Calculated properties

Task: estimate the DFT-PBEsol result for the band of the bend of OH bonded to Si (mixed with the Si-O stretch of OH bonded to Si; umbrella of SiH3 bonded to O; the 2nd highest in wavenumber of 3 such; one mode per cell) at the reacting site after the step O-H* + SiH3(NiPr2) → O-SiH3* + HNiPr2 on amorphous SiO2 with 4.1 OH per nm² (1.5 nm² cell) (remark: not checked against measurements; one small patch, and a learned potential made the glass; the product may have lower forms; rough, from few k-points).
Answer: infrared intensity (per cell, summed over both in-plane directions) 29 km/mol